First-principles data

compound, case, functional, remark, energy measured from that of the polar phase [meV per 4-atom cell]
Janus monolayer Sn2STe of SnS type with Sn–S in the top sublayer and Sn–Te in the bottom sublayer, "undistorted form, lattice and atoms fully relaxed", r2SCAN+rVV10, "not checked against measurements; the gap closes away from the polar form, so it's sensitive to the k-mesh", 146.58
"SnS-type monolayer of SnGeS2 (Ge and S above, Sn and S below)", "undistorted form, lattice and atoms fully relaxed", r2SCAN+rVV10, not checked against measurements, 175.46